When the dissociative attachment process e + BeCl2 → Cl + BeCl⁻ in the gas phase is calculated with PBE0-D3(BJ)//ωB97X-D3(BJ) (remark: not checked against measurements), the thermochemical threshold Eth(0 K) is 4.38 eV.
When the gas-phase electron-impact dissociative ionization CHFCl2 + e⁻ → H⁺ + CFCl2 + 2e⁻ is calculated with r2SCAN-D4//ωB97X-D3(BJ), the thermochemical threshold Eth(0 K) is 17.47 eV.
When the reaction CFClI2(g) + e⁻ → CFClI⁺(g) + I(g) + 2e⁻ is calculated with ωB97M-V//ωB97X-D3(BJ), the thermochemical threshold Eth(0 K) is 9.62 eV.
When the N⁺ + NH⁻ ion-pair channel of gas-phase N2H under electron impact (parent molecule: diazenyl radical) is calculated with PBE0-D3(BJ)//ωB97X-D3(BJ) (remark: not checked against measurements; the neutral has a lower form), the thermochemical threshold Eth(0 K) is 20.50 eV.